Computed values

With DFT (r2SCAN), we obtain for a (001)-oriented surface of NiSi (Pnma) (MnP-type structure, axes b < a < c, 16.7 Å slab, cut between atomic planes 0.93 Å apart, with Si outermost on both sides, reconstructed in a cell of 5.11 × 6.69 Å, for the Ni atom 0.64 Å below the outermost atom) a Bader charge of -0.62 e and a minimum Ni-Si distance of 2.213 Å.